{"formula": "Ga2Al2PN3", "sg": "Fmm2, #42", "xc": "revTPSS", "remark": "doubtful: it includes the strain energy of another functional's geometry", "ΔH_mix relative to GaAlP2 (P-4m2) and GaAlN2 (P-4m2) [meV per atom]": 168.3}
{"formula": "GaAlPN", "sg": "I2_12_12_1, #24", "xc": "optB88-vdW", "remark": "doubtful: it includes the strain energy of another functional's geometry", "ΔH_mix relative to GaAlP2 (P-4m2) and GaAlN2 (P-4m2) [meV per atom]": 148.1}
{"formula": "Ga2Al2P3N", "sg": "Fmm2, #42", "xc": "optB88-vdW", "remark": "doubtful: it includes the strain energy of another functional's geometry", "ΔH_mix relative to GaAlP2 (P-4m2) and GaAlN2 (P-4m2) [meV per atom]": 104.6}